{"formula": "Co", "sg": "P63/mmc", "case": "in shear on (11-22) along [-1-123], other stresses relaxed", "xc": "PBEsol", "min. Co-Co distance at max. stress (neighbors defined at zero strain) [angstrom]": 2.36, "max. Co-Co interatomic distance at max. stress (zero-strain neighbor list) [angstrom]": 2.66}